Computed values

Within r2SCAN meta-GGA, Mg2Cd4S2TeSe3 (space group C2) is found to have a mean distance from Se to its 6 nearest neighbours of 2.819 Å and a mean distance from Te to its 6 nearest neighbours of 2.934 Å. AgLiTl₂I₂Cl₂ (space group Pmm2, No. 25) was studied in vdW-DF-cx, where its formation energy equals -0.96 eV per atom. Within GGA-PBEsol, AgAuMn (110) (space group I4mm, No. 107) (11.7 Å film) is found to have a surface energy of 1.24 J/m². Within r2SCAN meta-GGA, Cᵢ (q = 0) in Co₃Rh (space group P6₃/mmc, No. 194) (24-atom cell) is found to have a density of states within about 0.4 eV of the Fermi level of 0.773 states/eV per atom, a spin polarisation near the Fermi level of -59.81 % and a largest spin moment on one atom of 2.037 μB. B_Sn in kesterite-type CZTS (1 in 4) was studied in HSE06 hybrid DFT, where its calculated widest gap near the Fermi level equals 1.564 eV and its calculated gap between filled and empty levels equals 0.000 eV. Sb_Se in Pb₈SSe₃Te₄ (space group R-3m, No. 166) (1 in 6) was studied in HSE06 hybrid DFT, where its calculated widest gap near the Fermi level equals 0.627 eV and its calculated gap between filled and empty levels equals 0.000 eV. V_C (q = 0) (site 3 of 3) in NbTaCN (space group P3m1, No. 156) (48-atom cell) was studied in r2SCAN meta-GGA, where its mean outward shift of the defect site's first shell of neighbours equals 0.023 Å and its largest shift of a host atom equals 0.076 Å. PtAsN (space group P213) was studied in DFT-LDA (remark: doubtful: it includes the strain energy of another functional's geometry), where its formation energy equals -0.13 eV per atom.